Calculated properties

monoclinic ZrO2 in P21/c, C on O's site next to Si on Zr's site, charge +1, spin 1/2, on the O site with 4 Zr at a mean 2.21 Å, about C1 symmetry, nucleus: Zr with 7 O at 2.02 to 2.41 Å, 3.39 Å from the atom with the most spin / DD-PBE0 on HSE06 geometries (remark: this charge is never the stable one; the isotropic part lacks core polarization) / axial ⁹¹Zr hyperfine coupling b (A∥ = a + 2b) -1.72 MHz
ordered Hf₀.₅Zr₀.₅O₂ in Pc, Ta on the Hf site paired with Ga on the Hf site, polar orthorhombic phase, Hf and Zr in alternate (001) planes, charge -1, spin 1/2, about C1 symmetry, nucleus: Zr with 7 O at 2.03 to 2.29 Å, 3.44 Å from the atom with the most spin / r2SCAN on HSE06 geometries (remark: hardly checked against measurements for such a metal; the isotropic part lacks core polarization; in a test radical the isotropic part was over 25% off the all-electron value) / axial ⁹¹Zr hyperfine coupling b (A∥ = a + 2b) -0.66 MHz